Calculated properties

crystal	system	method	remark	initial-state Ga 1s core-level binding energy shift relative to the Ga average in the defect-free film [eV]	initial-state Ga 1s core-level shift (CLS) from the same atom's binding energy in the pristine structure [eV]
InGaZnO$_{4}$ quenched into the amorphous state at 3 K ps⁻¹	Ga atom (bonded to 4 O; 2.37 Å from the defect) at interstitial H (charge -1; as a hydroxyl; nearest metals Ga at 2.4 Å, Zn at 2.5 Å, Zn at 2.9 Å, Zn at 2.9 Å and Ga at 3.1 Å)	DFT-r2SCAN	not checked against measurements; a learned potential made the glass; metals trap two of the electrons, and in HSE06 such forms are almost never as stable as charge +1; without the cell's charged background, about 0.2 eV higher per unit of positive charge; with the core hole its sign may differ	-0.09	0.35